Computed values

compound  case  functional  remark  interlayer separation Δz between cation planes 7 and 8 (plane 1 at the positive polar surface) [Å]
freestanding (011)-oriented ZrO2 thin film 8 cation layers thick, cut from the ferroelectric orthorhombic Pca2_1 phase  polar axis c, bare  r²SCAN+rVV10  not checked against measurements; it may have no barrier to the lower form; only metastable  1.467